Simulation summary

monoclinic ordered Ba₀.₇₅Sr₀.₂₅IBr in Pm
functional: PET-OMat-S (machine-learned potential)
E_form: -2.14 eV/atom

hexagonal SrSn₅ intermetallic in P6/mmm
functional: PET-OMAD-S (machine-learned potential)
E_form: -0.31 eV/atom